Simulation summary

We ran r2SCAN-D4//ωB97X-D3(BJ) on the gas-phase dissociation RhCp(NCMe) → Rh(NCMe) + Cp (NCMe: acetonitrile) (remark: not checked against measurements) and found that its bond dissociation energy at 0 K is 3.67 eV.

We ran CCSD(T)//ωB97X-D3(BJ) on the loss of CO from MnH(CO)<sub>4</sub> to give MnH(CO)<sub>3</sub> in the gas phase (remark: not checked against measurements; some of this molecule's thresholds have a large triples correction; a ground state's spin is unsure; spin-contaminated) and found that its bond dissociation energy at 0 K is 1.86 eV.

We ran PBE0-D3(BJ)//ωB97X-D3(BJ) on the gas-phase dissociation Ni(OH)(iPr-amd) → Ni(iPr-amd) + OH (iPr-amd: N,N'-diisopropylacetamidinato) (remark: not checked against measurements) and found that its bond dissociation energy at 0 K is 3.87 eV.

We ran r2SCAN-D4//ωB97X-D3(BJ) on the gas-phase dissociation Cu(nacnac)(N2) → Cu(N2) + nacnac (nacnac: N,N'-dimethyl-2,4-pentanediiminato) (remark: not checked against measurements; a ligand is only loosely held, with no true bond) and found that its bond dissociation energy at 0 K is 4.59 eV.

When the gas-phase dissociation WFCl5 → WCl5 + F is calculated with CCSD(T)//ωB97X-D3(BJ) (remark: not checked against measurements; some of this molecule's thresholds have a large triples correction), the bond dissociation energy at 0 K is 3.74 eV.

When the gas-phase dissociation Sc(OH)(OiPr)2 → Sc(OiPr)2 + OH is calculated with B2GP-PLYP-D3(BJ)//ωB97X-D3(BJ) (remark: not checked against measurements), the bond dissociation energy at 0 K is 5.42 eV.

When the gas-phase dissociation BMe2(dmp) → BMe(dmp) + CH3 (dmp: 3-dimethylaminopropyl) is calculated with CCSD(T)//ωB97X-D3(BJ) (remark: not checked against measurements), the bond dissociation energy at 0 K is 4.05 eV.

When the loss of NH<sub>2</sub> from WF<sub>5</sub>(NH<sub>2</sub>) to give WF<sub>5</sub> in the gas phase is calculated with CCSD(T)//ωB97X-D3(BJ) (remark: not checked against measurements), the bond dissociation energy at 0 K is 3.38 eV.